At the r2SCAN+U level, triclinic Ni₂Mn₃W(PO₄)₆ (P1, No. 1) shows an elastic constant (C11) of 139 GPa, an elastic constant (C12) of 92.4 GPa, an elastic constant (C13) of 83.7 GPa, an elastic constant (C22) of 179 GPa, an elastic constant (C23) of 86.4 GPa and an elastic constant (C33) of 184 GPa.
According to HSE, orthorhombic Mg₁₄FeCrO₁₆ (Pmmm, No. 47) has a sizes of the largest moments within atomic spheres (Fe) of 3.44 μB and a sizes of the largest moments within atomic spheres (Cr) of 3.13 μB.